MgGe(BO$_3$)$_2$ (R$\bar{3}$, no. 148), compare: mixture by PBEsol against the same mixture relaxed again -> PBEsol energy relative to the mixture of competing phases 6 meV/atom